Calculated properties

r2SCAN+rVV10 gives HfMoVS6 in P312 a density of states within about 0.2 eV of the Fermi level of 0.514 states/eV per atom, a spin polarisation near the Fermi level of 97.68 % and a largest spin moment on one atom of 1.497 μB.